With PET-OMat-S (machine-learned potential), we obtain for Sr2Pd4P3 (I-4m2) a lowest zone-center optical phonon frequency (negative if imaginary) of 68.48 cm-1.

Calculations on orthorhombic Ba₂SiTe₄ (#40) with PBEsol yield an electron band mass of 0.35 m₀.

Calculations on tetragonal YRuIrSi₂ (#119) with HSE06 yield a bulk modulus B of 178 GPa.

Calculations on the neutral N interstitial (Nᵢ) in cubic Nb₁₅In (#221) (32-atom supercell) with r2SCAN yield a maximum host-atom displacement of 0.412 Å.